First-principles data

Crystal & Symmetry & Case & Theory & Result \\
\hline
rhombohedral TiCoNiSi$_3$ & R3m & under biaxial strain of +1% in the (0001) plane & DFT-PBE & electronic density of states near the Fermi level (within about 0.2 eV) 0.470 states/eV per atom; strain energy E$_s$ 1.937 meV per atom; ⟨σ$_∥$⟩ (tension positive) 2.484 GPa \\
VHf7Si8 & Pmmm & - & MS2 & electronic density of states near the Fermi level (within about 0.4 eV) 0.495 states/eV per atom \\